Q: What does HSE06 give for the NiGeO3(11-20) surface in R-3, rhombohedral (7.4 Å slab)?
A: The maximum site-projected spin moment is 1.746 μB.

Task: estimate the r2SCAN result for the neutral point defect V_O (3-fold site) in In6ReO12 in R-3, rhombohedral (38-atom simulation cell) (remark: doubtful).
Answer: maximum site-projected spin moment 1.693 μB